Computed values

Compound  Space group  System  Theory  Remark  Result
CS2  P42/mnm  +2.25% biaxial strain in the (001) plane  vdW-DF  -  volume 27.6 Å³ per atom
AlIrNbLi  No. 111  +1.6% biaxial strain in the (100) plane  MN15-L  -  density of states within about 0.4 eV of the Fermi level 0.246 states/eV per atom
Al3GaBP5  Cm  -2% uniaxial strain along [001]  PET-OMat-S+D3(BJ) (machine-learned potential)  -  volume 18.1 Å³ per atom
VTaCu₆Te₈  No. 115  -  TASK  -  hole mass (harmonic mean over directions) 0.480 m_e
Tl2NbBr2I4  I4/mmm  on the lattice of Cs2NbBr2I4  r2SCAN  -  calculated band gap 0.00 eV
PbSi4O9  P-6c2  -  SevenNet-l3i5 (machine-learned potential)  without LO-TO splitting  highest zone-center phonon frequency 1123 cm⁻¹
W₃Se₃S₂Te  No. 8  -  LDA  -  hole mass (harmonic mean over directions) 0.832 m_e
HfZrSe₂Te₂  No. 10  -  r2SCAN+rVV10  -  lattice constant a 6.592 Å; lattice constant b 3.873 Å; lattice constant c 6.688 Å; density 6.651 g/cm³; mean distance to the nearest neighbour 2.744 Å; β of the conventional cell 93.16 °